First-principles data

crystal, system, theory, remark, Gibbs free energy increase at 25 °C between the two points that define the ωB97M-V barrier [kJ/mol]
the aqueous oxidation of the Ge-Ge bond of GeH(GeH3)2-GeH3 (a cluster model of germanium) by peracetic acid with HF, "3 further explicit waters, etchant at 1 mol/L, its parts already together, one-step oxidation", B3LYP-D4/C-PCM, "this method missed its lab check; B3LYP-D4 and ωB97M-V disagree, so the saddle may be misplaced; ωB97M-V's barriers for Ge and SiGe are far above those from measured etch rates", 116.1
aqueous-phase Si–N bond cleavage of Si(OSiH3)2(NH2)–NHSiH3 (silicon oxynitride cluster) by F⁻ in the presence of NH4⁺, "extra explicit H2O: 3, etchant: 1 mol/L, preassociated, mechanism: associative", B3LYP-D4/C-PCM, this method missed its lab check; ωB97M-V's Si-N barriers are far below those from measured etch rates, 49.5
oxidative attack of H2O2 on the Si–Ge bond of the Si(OH)F2–GeH3 cluster model of SiGe in water, "1 M etchant, +3 explicit H2O, multi-step oxidation", B3LYP-D4/C-PCM, this method missed its lab check; ωB97M-V's barriers for Ge and SiGe are far above those from measured etch rates, 56.1
Si–Ge bond cleavage in SiF3-Ge(GeH3)3 (a cluster model of SiGe) by HF2⁻ in aqueous solution, "associative pathway, 3 additional explicit waters, etchant concentration 1 mol/L", B3LYP-D4/C-PCM, "this method missed its lab check; rough, as its top isn't a saddle; ωB97M-V's barriers for Ge and SiGe are far above those from measured etch rates", 39.7
Si–C bond cleavage in the SiC or SiCO cluster model Si(OH)3-CH2Si(OH)3 by HF in aqueous solution, "associative pathway, 3 additional explicit waters, etchant concentration 1 mol/L", B3LYP-D4/C-PCM, this method missed its lab check, 146.5
oxidation of Si(SiH3)2F-H at its Si-H bond by H2O2 with F⁻ ions in aqueous solution (cluster model of Si), "stepwise oxidation mechanism, with 3 additional explicit waters, etchant as a preformed complex at 1 M", B3LYP-D4/C-PCM, this method missed its lab check, 61.6
"aqueous oxidation of the Ge-Ge bond of Ge(OH)2-Ge on an edge of a ten-atom cage cut from germanium and capped with H, as on a (100) face (a cluster model of germanium) by peracetic acid", "1 M etchant, +3 explicit H2O, multi-step oxidation", B3LYP-D4/C-PCM, "this method missed its lab check; B3LYP-D4 and ωB97M-V disagree, so the saddle may be misplaced; ωB97M-V's barriers for Ge and SiGe are far above those from measured etch rates", 63.5
aqueous oxidation of the Si-Sb bond of SiH2(OH)-SbH2 (a cluster model of antimony-doped silicon) by H2O2 with HCl, "stepwise oxidation mechanism, with 3 additional explicit waters, etchant as a preformed complex at 1 M", B3LYP-D4/C-PCM, this method missed its lab check, 70.8
"aqueous cleavage of the Si-Si bond of SiH-Si at a corner of a ten-atom cage cut from silicon and capped with H, as on a (111) face (a cluster model of silicon) by water (helped by NH3)", "extra explicit H2O: 3, etchant: 1 mol/L, pathway: direct, no adduct", B3LYP-D4/C-PCM, this method missed its lab check, 89.1
"Ge–N bond-breaking step in wet etching of surface-oxidized germanium nitride by aqueous H2O2 (GeF3-NHGe(OH)3 cluster, no O–O scission)", "associative pathway, 3 additional explicit waters, etchant concentration 1 mol/L", B3LYP-D4/C-PCM, "this method missed its lab check; rough, as its top isn't a saddle", 51.2
the aqueous cleavage of the Sn-O bond of SnF3-OSi(OH)3 (a cluster model of a silicate of Sn) by water, "3 further explicit waters, in pure water, hydrolysis", B3LYP-D4/C-PCM, "this method missed its lab check; the metal has fewer neighbors than in many solids, so may react far more easily than its film; the metal may hold too few waters; ωB97M-V's barriers on metals are below measured ones; forms with a further bridge, which can be much lower, were left out", 74.8
aqueous cleavage of the Si-O bond of Si(OH)F2-OH by HO2⁻ (keeping its O-O bond), "associative pathway, 3 additional explicit waters, etchant concentration 1 mol/L", B3LYP-D4/C-PCM, this method missed its lab check, 76.6